{"formula": "MgAs2O6", "sg": "P-31m, No. 162", "case": "neutral arsenic self-interstitial, 27 atoms per supercell", "xc": "r²SCAN", "maximum change in position of a host atom [Å]": 1.822}
{"formula": "Ag5F3Br2", "sg": "C2/m, No. 12", "case": "neutral silver self-interstitial, 30 atoms per supercell", "xc": "r²SCAN", "maximum change in position of a host atom [Å]": 1.008}
{"formula": "LaMnSiN", "sg": "P4/nmm, No. 129", "case": "neutral boron interstitial, 32 atoms per supercell", "xc": "r²SCAN", "maximum change in position of a host atom [Å]": 0.154}
{"formula": "Sr2IrCu3Ga4", "sg": "P-4m2", "case": "neutral Ga interstitial, 30-atom cell", "xc": "r²SCAN", "maximum change in position of a host atom [Å]": 1.188}
{"formula": "CaPb2Te3", "sg": "P-3m1", "case": "neutral He interstitial, 24-atom cell", "xc": "r²SCAN", "maximum change in position of a host atom [Å]": 0.093}
{"formula": "CsCl2", "sg": "I4/mmm, No. 139", "case": "neutral vacant chlorine site (6-fold site), 30 atoms per supercell", "xc": "r²SCAN", "maximum change in position of a host atom [Å]": 0.922}
{"formula": "K4AgAuP2", "sg": "C2/m, No. 12", "case": "neutral gold self-interstitial, 32 atoms per supercell", "xc": "r²SCAN", "maximum change in position of a host atom [Å]": 0.600}
{"formula": "lutetium fluoride (LuF3)", "sg": "Pm-3m, No. 221", "case": "neutral hydrogen interstitial, 32 atoms per supercell", "xc": "r²SCAN", "maximum change in position of a host atom [Å]": 0.005}
{"formula": "Sr5Ca2", "sg": "C2/m, No. 12", "case": "neutral oxygen interstitial, 28 atoms per supercell", "xc": "r²SCAN", "maximum change in position of a host atom [Å]": 0.314}
{"formula": "ordered Cd0.875Zn0.125S", "sg": "Imm2, No. 44", "case": "neutral lithium interstitial, 32 atoms per supercell", "xc": "r²SCAN", "maximum change in position of a host atom [Å]": 0.954}
{"formula": "ordered PtSe1.6Te0.4", "sg": "P-3m1, No. 164", "case": "neutral platinum self-interstitial, 45 atoms per supercell", "xc": "r2SCAN+D3(BJ)", "maximum change in position of a host atom [Å]": 0.346}
{"formula": "ordered Ge2.5Si2.5C", "sg": "P1, No. 1", "case": "neutral vacant carbon site (next to 1 Ge and 3 Si), 24 atoms per supercell", "xc": "r²SCAN", "maximum change in position of a host atom [Å]": 1.788}
{"formula": "Sc4AuSeS2", "sg": "P2/m, No. 10", "case": "neutral nitrogen interstitial, 32 atoms per supercell", "xc": "r²SCAN", "maximum change in position of a host atom [Å]": 0.438}
{"formula": "BaMg4In8", "sg": "C2/m, No. 12", "case": "neutral hydrogen interstitial, 26 atoms per supercell", "xc": "r²SCAN", "maximum change in position of a host atom [Å]": 0.158}
{"formula": "VCuGa2", "sg": "P4/mmm, No. 123", "case": "neutral carbon interstitial, 32 atoms per supercell", "xc": "r²SCAN", "maximum change in position of a host atom [Å]": 0.204}
{"formula": "Sc6InS4", "sg": "P21/m, No. 11", "case": "neutral scandium self-interstitial, 44 atoms per supercell", "xc": "r²SCAN", "maximum change in position of a host atom [Å]": 0.463}